Simulation summary

Compound	Case	Functional	Ground-state Bader charge of F [e]
m-hafnium oxide	complex of F substituting for O and Ba substituting for Hf, charge -1, on the O site with 3 Hf at 2.04 to 2.14 Å, atom: F with 2 Hf at 2.05 to 2.19 Å, 2 O at 2.39 to 2.56 Å and 1 Ba at 2.42 Å, part of the defect	DFT (r2SCAN)	-0.79